## freestanding ZnO thin film with (0001) orientation and 7 cation layers derived from the wurtzite structure (P63mc), OH⁻/H⁺ adsorbed on the positive/negative polar surface, 2 of each per 2×2 supercell of area 36 Å²
r2SCAN+rVV10 results
remark: not checked against measurements
surface stress along the cell's 6.46 Å edge (positive if tensile): 1.12 N/m
surface stress perpendicular to the cell's 6.46 Å edge (positive if tensile): 1.16 N/m
magnitude of the shear surface stress along the cell's 6.46 Å edge: 0.08 N/m

## reaction BH₃* + I* → BH₂* + HI* on Mo(321) precovered with 6.3 I per nm², supercell area of 1.11 nm²
harmonic transition-state theory on RPBE//rev-vdW-DF2 results
remark: an adsorbed state may be short-lived; the barrier may be too high, as the path starts above the reactants' lowest state; the layer rearranges into a higher form than its reference, and a lower one may exist
log10 of the backward rate constant in s⁻¹ (300 °C, per site at unit coverages): 5.7

## amorphous 1:2:1 indium-gallium-zinc oxide, O atom (bonded to 1 In, 2 Ga and 1 Zn; to 1 In, 1 Ga and 1 Zn without the defect; 2.60 Å from the defect) at interstitial H (charge -1; as H on metal; nearest metals Ga at 1.6 Å, Ga at 1.8 Å, Ga at 2.8 Å, In at 3.0 Å and Ga at 3.2 Å)
LAK on r2SCAN geometries results
remark: such values missed their lab check; a learned potential made the glass; usually not the lowest form at this charge
quadrupole coupling C_Q of ¹⁷O: 1.01 MHz

## aluminum nitride, pair made of a Zr atom occupying an Al lattice site and a N interstitial, spin-1/2 center with charge +1 and roughly C1 symmetry
DD-PBE0 on HSE06 geometries results
net spin on all the Al atoms: 0.07 electrons
net spin on all the N atoms: 0.95 electrons
net spin on all the Zr atoms: -0.01 electrons

## 4H-SiC [P63mc], C on Si's site next to O on C's site, 4H polytype, charge +1, spin 1/2, on the hexagonal site of C and the quasi-cubic site of Si, about Cs symmetry, nucleus: Si with 4 C at 1.88 to 1.93 Å, 3.04 Å from the atom with the most spin, mean of 2 alike
DFT-HSE06 results
remark: the isotropic part lacks core polarization
isotropic ²⁹Si hyperfine coupling a: -23.9 MHz
axial ²⁹Si hyperfine coupling b (A∥ = a + 2b): -2.04 MHz

## interstitial H in amorphous In-Sn-Zn oxide (In:Sn:Zn = 1:1:1), charge -1, as a hydroxyl whose O is bonded to Zn at 2.03 Å, Sn at 2.10 Å, Zn at 2.18 Å, with the next O 1.57 Å from H
DFT-r2SCAN results
remark: a learned potential made the glass; this method's wavenumbers just missed their lab check
harmonic O-H stretch wavenumber: 2849 cm-1
O-H bond length: 1.008 Å
Bader charge of H: 0.62 e

## monoclinic HfO₂(001), bare and reconstructed, recoil ejection of O from the surface, outward normal impulse on the oxygen atom, bound to the surface via 3 hafnium neighbors and recessed 1.59 Å from the highest atom, recoil energy 12.32 eV, one trajectory in a 1.06 nm² cell at 0 K
r2SCAN molecular dynamics results
force pulling the O back (at 42.37 fs): 1.63 eV/Å
force pulling the O back (at 53.25 fs): 1.02 eV/Å
force pulling the O back (at 67.79 fs): 0.58 eV/Å
force pulling the O back (at 83.99 fs): 0.30 eV/Å

## reaction of Ti(CH₃)Cl₃ with HCOOH to form Ti(HCOO)Cl₃ and CH₄ in the gas phase
PBE0-D3(BJ)//ωB97X-D3(BJ) results
remark: the same calculation in ωB97M-V missed its lab check on activation energies
activation enthalpy at 298 K (from separated reactants, singlet path): 16.8 kJ/mol

## bare zinc-blende ZnS(110), surface Zn atom (bonded to 3 S, and to Cl of the adsorbate; level with the adsorbate-free surface's top heavy atom) beside reacted SiCl4 (split into Cl3Si (on S and Zn) and Cl (on Zn)), coverage 0.82 per nm²
HSE06 ΔSCF on r2SCAN+rVV10 geometries results
remark: its lab check passed, but had no case like this; other products may be lower
core-level Zn 2p3/2 binding-energy shift (relative to the substrate's own line): 0.00 eV

## α-quartz GeO2 [P3121], F on O's site next to F on O's site, charge 0, atom: Ge with 2 O at 1.76 to 1.78 Å, 1 F at 1.78 Å and 1 Ge at 2.46 Å, 1.1 Å from the defect
DFT-r2SCAN results
Bader charge of Ge (ground state): 1.94 e
change in the Bader charge of Ge (from the perfect crystal): -0.58 e

## α-quartz silica, pair made of a Zr atom occupying a Si lattice site and a vacancy on the O sublattice, total spin moment of 0 μB in the 0 charge state and 1 μB in the -1 charge state
HISS results
remark: such barriers missed their lab check, and real ones can be far lower
Marcus capture barrier (electron capture at charge 0): 0.03 eV

## single F atom adsorbed on a free-standing 2H-WSe₂ monolayer at +2% biaxial strain
dielectric-dependent range-separated hybrid r2SCAN results
remark: such values missed their lab check
transition level above valence band (+1/0): 0.53 eV
transition level below conduction band (+1/0): 1.76 eV
transition level relative to the vacuum level (+1/0): -5.32 eV
transition level above valence band (0/-1): 1.05 eV
transition level below conduction band (0/-1): 1.23 eV
transition level relative to the vacuum level (0/-1): -4.79 eV

## A-type lanthanum oxide, Zr atom occupying a La lattice site, charge 0, spin 1/2, about Cs symmetry, nucleus: La with 7 O at 2.34 to 2.77 Å, 6.4 Å from the atom with the most spin, mean of 2 alike
DD-PBE0 on HSE06 geometries results
remark: this charge is never the stable one
net spin on the atom (in its Voronoi cell): 0.003 electrons

## gas-phase oxidative-addition pathway from RhH(CO)₃ + H₂S to RhH₂(SH)(CO)₃
ωB97M-V//ωB97X-D3(BJ) results
Eckart tunneling factor at the highest transition state (100 °C): 1.5
Eckart tunneling factor at the highest transition state (200 °C): 1.3
Eckart tunneling factor at the highest transition state (300 °C): 1.2
Eckart tunneling factor at the highest transition state (400 °C): 1.1

## Ru Σ7 (0001) twist GB (hcp) with F, Γ = 1/1.33 atoms/nm²
DFT-PBEsol results
remark: only its sign in r2SCAN was checked against measurements
Rice-Wang change in the work of separation per solute atom (negative if embrittling) (solute left where the cleavage finds it): -2.28 eV

## SiMe3Cl adsorbed on hydroxylated tetragonal SrTiO3(001), SrO-ended, with 3.3 OH that bridge two Sr and 3.3 lattice OH per nm², intact molecule, surface coverage 0.83 nm^-2
r2SCAN+rVV10 results
remark: the real surface's reconstruction is left out; the surface is metastable, as it has a lower form; at best metastable, as a reacted form is lower in r2SCAN+rVV10
deformation energy of the surface: 0.05 eV
deformation energy of the adsorbate: 0.02 eV
interaction energy of the deformed adsorbate and surface: -0.69 eV
nonlocal dispersion term of the adsorption energy: -0.33 eV